Calculated properties

1. ZrTaNb2 (Fm-3m): r²SCAN mean Bader charge (Zr) 0.88 e, mean Bader charge (Ta) -0.46 e, mean Bader charge (Nb) -0.21 e
2. CaPdAl (P-62m): r²SCAN mean Bader charge (Ca) 1.34 e, mean Bader charge (Pd) -2.12 e, mean Bader charge (Al) 0.78 e
3. FeTa3S6 (P6322): r²SCAN mean Bader charge (Fe) 1.09 e, mean Bader charge (Ta) 1.71 e, mean Bader charge (S) -1.04 e
4. CaLa2HfP4 (P2/m): r²SCAN mean Bader charge (Ca) 1.41 e, mean Bader charge (La) 1.67 e, mean Bader charge (Hf) 1.97 e, mean Bader charge (P) -1.68 e
5. YTiNbO6 (P-31c): r²SCAN mean Bader charge (Y) 2.35 e, mean Bader charge (Ti) 2.35 e, mean Bader charge (Nb) 2.87 e, mean Bader charge (O) -1.26 e
6. Rb2MoS3 (P-1): r2SCAN+rVV10 mean Bader charge (Rb) 0.83 e, mean Bader charge (Mo) 1.34 e, mean Bader charge (S) -1.00 e
7. Pt2CrSe6 (C2/m): r2SCAN+rVV10 mean Bader charge (Pt) 0.17 e, mean Bader charge (Cr) 1.22 e, mean Bader charge (Se) -0.26 e
8. ScZrTi (P-6m2): r²SCAN mean Bader charge (Sc) 0.94 e, mean Bader charge (Zr) 0.11 e, mean Bader charge (Ti) -1.05 e
9. Zr2Cr4Ge3C3 (C2/c): r²SCAN mean Bader charge (Zr) 1.74 e, mean Bader charge (Cr) 1.03 e, mean Bader charge (Ge) -0.80 e, mean Bader charge (C) -1.73 e
10. K2LiAlP2 (Ibam): r²SCAN mean Bader charge (K) 0.75 e, mean Bader charge (Li) 0.87 e, mean Bader charge (Al) 2.12 e, mean Bader charge (P) -2.24 e
11. V2PdN (R3m): r²SCAN mean Bader charge (V) 1.27 e, mean Bader charge (Pd) -0.79 e, mean Bader charge (N) -1.75 e
12. Ta5Ge3C (P63/mcm): r²SCAN mean Bader charge (Ta) 1.12 e, mean Bader charge (Ge) -1.24 e, mean Bader charge (C) -1.86 e